compound; symmetry; theory; result
Pr2H2Br3Cl; P3m1; r2SCAN+rVV10 shifted to the HSE06 gap; "n(E ⊥ c) at 589 nm 2.15; refractive index along the c axis at 589 nm 2.02"
(C₂H₆OS)(CH₂Cl₂); P-1; r2SCAN+rVV10 shifted to the HSE06 gap; "refractive index at 589 nm for light polarized at 42° to b 1.58; n at 589 nm along the indicatrix axis 34° from the crystallographic c axis 1.67; 589 nm refractive index along an indicatrix axis inclined at 14° to a 1.71"
Sr(BF₄)₂; C2/m; r2SCAN shifted to the HSE06 gap; "n (E ∥ b, λ = 589 nm) 1.39; 589 nm refractive index along an indicatrix axis inclined at 39° to a 1.39; n at 589 nm along the indicatrix axis 15° from the crystallographic c axis 1.40"
Rb5TaS4F2; Amm2; r2SCAN+rVV10 shifted to the HSE06 gap; "index of refraction for a-polarized light (589 nm) 1.86; n (E ∥ b, λ = 589 nm) 1.85; refractive index along the c axis at 589 nm 1.86"
C2H8AgN2O4Re; P-1; r2SCAN+rVV10 shifted to the HSE06 gap; "589 nm refractive index along an indicatrix axis inclined at 8° to a 1.86; refractive index at 589 nm for light polarized at 15° to b 1.87; n at 589 nm along the indicatrix axis 33° from the crystallographic c axis 1.88"
PbPdPaSe₃; P2₁/m; r2SCAN+rVV10 shifted to the HSE06 gap; "589 nm refractive index along an indicatrix axis inclined at 26° to a 2.82; n at 589 nm along the indicatrix axis 17° from the crystallographic c axis 3.09; refractive index at 589 nm for light polarized at 11° to b 3.39"
Li₃Sr₂C₆O₆N₆F; P6₃/m; r2SCAN shifted to the HSE06 gap; "n(E ⊥ c) at 589 nm 1.93; refractive index along the c axis at 589 nm 1.60"
WMoTe₃Se; P3m1; r2SCAN+rVV10 shifted to the HSE06 gap; "n(E ⊥ c) at 589 nm 4.88; refractive index along the c axis at 589 nm 3.86"